Simulation summary

At the DFT (PBEsol) level, the Ru solute atom at the (110) surface of cubic W (Im-3m, #229) (surface: vicinal (5 4 -1) (no reconstruction), step-edge direction: [1-11], terrace width: 11.6 Å, coverage: 1 Ru per 8.2 Å of step, Ru site: terrace adatom) (remark: converged only to about 0.04 eV) shows a change in work function (Φ − Φ_clean) of -0.31 eV.
At the DFT (PBEsol) level, adsorbed O* on the (111) facet of cubic Co (Fm-3m, #225) (surface: vicinal (332) (unreconstructed), step: B (close-packed, triangular microfacet), terrace width: 11.3 Å, coverage: 1 O/7.3 Å of step, site: mid-terrace hcp hollow, coordination: 3 Co_terrace) (remark: converged only to about 0.04 eV) shows a change in work function (Φ − Φ_clean) of 0.09 eV.
According to DFT (PBEsol), the solute Zn on the (111) surface of Cu (Fm-3m) (unreconstructed, with the A step (close-packed, with a square microfacet), on the vicinal (557) surface with terraces 12.4 Å wide, one Zn per 7.6 Å of step, with Zn in place of a top-layer Cu atom in the terrace's middle) (remark: converged only to about 0.04 eV) has a change in work function (Φ − Φ_clean) of 0.02 eV.
According to DFT (PBEsol), the Co solute atom at the (111) surface of cubic Ir (Fm-3m, #225) (stepped (332) slab, no reconstruction, step type: B (close-packed, triangular microfacet), terrace width: 12.5 Å, coverage: 1 Co per 8.1 Å of step, adatom site: terrace hcp) (remark: converged only to about 0.04 eV) has a change in work function (Φ − Φ_clean) of -0.47 eV.